WNbS2Se2 [P3m1] / GFN1-xTB (tight binding) (remark: without LO-TO splitting) / highest Γ-point phonon frequency 408 1/cm
Ge2Si5C5 [Cm], +3.38% shear, axes [010] and [100] / GFN1-xTB (tight binding) / mean density of states in a window of roughly ±0.4 eV centred on EF 0.169 states/eV per atom
Cd3Zn3S5Se [Pmm2] / r2SCAN (remark: doubtful) / mean density of states in a window of roughly ±0.4 eV centred on EF 0.050 states/eV per atom
In3NPAs [P3m1] / PBEsol / density 5.651 g/cm3 / mean nearest-neighbor separation 2.368 Å / lattice constant a 3.981 Å / c 9.941 Å / mean first-shell distance at the In site 2.429 Å
CuInBr4 [C2/m], external pressure of 0.5 GPa / PBE+D3(BJ) / effective mass of electrons 0.37 m_e
Hf3ZrO8 [P1], +2.25% shear strain between [010] and [001] / optB88-vdW / theoretical bandgap 3.83 eV
Ag2V3S6Te [P-62m] / r2SCAN / mean density of states in a window of roughly ±0.4 eV centred on EF 0.429 states/eV per atom
CaAgP [P-62m], uniaxial [0001] strain of +1.5%, laterally clamped / PBE / E(ε) − E(0) 1.509 meV atom⁻¹ / uniaxial stress (tension positive) 1.800 GPa
CsMn2P2 [I4/mmm], spins ferromagnetic / PBEsol / ΔEf -0.52 eV per atom
MnCd2Zn3O6 [P3m1] / PBE / density 5.633 g/cm3 / mean nearest-neighbor separation 2.037 Å / lattice constant a 3.408 Å / c 16.76 Å / average of the 4 shortest interatomic distances from the Mn site 2.046 Å
Y2TaNbO8 [Immm], external pressure of 10 GPa / PBE / theoretical bandgap 2.42 eV
B2 CoFe [Pm-3m] / PBE / magnetic moment per atom 2.30 Bohr magnetons per atom; vs lab value: saturation moment per atom 2.35 μB (CuZn type, 0 K, ordered state)